Calculated properties

Compound	Symmetry	Theory	Result
Bi$_2$S$_2$Se	Pnma, orthorhombic	rev-vdW-DF2	computed band gap E$_g$ 0.94 eV
stannite-type Cu$_2$GeHgTe$_4$	-	HSE	computed E$_g$ (direct) 0.42 eV; computed SOC-corrected band gap 0.13 eV